Simulation summary

At the r2SCAN+rVV10 level, the etch step (*O)2Si(OH)2 + H2O(g) → (*O)Si(OH)3 + *OH (H2O breaking the Si-O back bond, with a neighbouring group of the surface as the proton's relay; once the site has reacted with 1 H2O) on α-cristobalite SiO2(101) with 4.9 NH2 per nm² (1.63 nm² cell) (remark: the surface is metastable, as it has a lower form; charges from the smooth valence density) shows a total Bader charge of the atoms that came from the gas (with the products adsorbed) of -0.35 e.